{"compound": "K3NbO8", "space_group": "I-42m, no. 121", "system": "+2.4% (100) biaxial strain", "method": "PBE0@PBE", "calculated band gap [eV]": 5.9}
{"compound": "TiSTe", "system": "two-dimensional structure, uniaxially strained by +3% along a shortest lattice vector, transverse dimensions unchanged", "method": "BLYP", "E(ε) − E(0) [meV per atom]": 6.379, "uniaxial stress (tension positive) [N/m]": 1.671}
{"compound": "GaAl4P5", "space_group": "Cm, no. 8", "system": "+2% (001) biaxial strain", "method": "rSCAN", "calculated smallest valence-to-conduction band gap at the same k-point [eV]": 2.130}
{"compound": "MgAl", "space_group": "Imma, no. 74", "method": "DFT (PBEsol)", "remark": "doubtful", "total energy with respect to the R-3m-ordered phase [meV per atom]": -13.65}
{"compound": "Cr5MnSb3", "space_group": "Imm2", "method": "DFT (PBE)", "magnetic moment [μB/atom]": 0.2}
{"compound": "CuAu-ordered GaAlN2", "space_group": "P-4m2, no. 115", "method": "PBE+D3(BJ)", "remark": "doubtful: it includes the strain energy of another functional's geometry", "total-energy difference E − E_Pmn21 [meV per atom]": 7.62}
{"compound": "FeSb2 (iron diantimonide)", "space_group": "Pnnm, no. 58", "system": "relaxed from the Pnnm structure", "method": "DFT (PBEsol)", "formation energy per atom [eV per atom]": -0.1, "measured": "formation enthalpy -15.1 kJ/mol (298 K)"}
{"compound": "LaLuGeI2", "system": "two-dimensional structure, in-plane strain: +2.4%, biaxial", "method": "DFT (PBEsol)", "average distance from each atom to its closest neighbor [Å]": 3.037, "thickness between the outermost atoms [Å]": 6.997, "d_min(Ge–first shell) [Å]": 2.895, "maximum first-shell bond length around germanium [Å]": 3.015}